Computed values

HISS run on intermetallic HfRuCoAl [F-43m], (110) surface plane, 8.6-Å-thick slab finished: work function φ = 4.1 eV
PBEsol run on intermetallic Mn2FeAl [F-43m], neutral point defect Mn_{Fe}, periodic cell with 32 atoms (remark: doubtful: a reported test of magnetic order or of stability may not show what is said of it) finished: net magnetic moment of the simulation cell (spin only) = 7.197 μ_B, largest local magnetic moment (spin contribution) = 2.266 μ_B
r²SCAN run on NiAs-type MgTe [P63/mmc], (11-20) surface, 8.4 Å film finished: electron affinity (EA) = 3.7 eV
optB88-vdW run on ordered Ta2.5Nb0.5In [I4/mmm] finished: average DOS within approximately ±0.4 eV of the Fermi level = 0.591 states/eV per atom, E_mix (ref. Ta3In and Nb3In, both P4/mmm) = 8.394 meV/atom
r²SCAN run on intermetallic HfCo4Ga3 [P4/mmm], point defect Sc_{Hf}, 1 out of 4 finished: average DOS within approximately ±0.4 eV of the Fermi level = 0.596 states/eV per atom
PBEsol run on ordered CsSrAs0.5Sb0.5 [P4mm] finished: theoretical largest energy gap near the Fermi level = 1.143 eV, theoretical E_gap (HOMO-LUMO) = 1.143 eV
r2SCAN+SOC run on HfZrMoN3 (hafnium zirconium molybdenum nitride) [P6_3mc], point defect W_{Mo}, 1 out of 8 (remark: doubtful: it includes the strain energy of another functional's geometry) finished: substitutional energy = 0.3 eV
HISS run on Pt3Na3K3SbTe5 [P1], far configuration (remark: doubtful: it includes the strain energy of another functional's geometry) finished: pair association energy (negative favors association) = -0.015 eV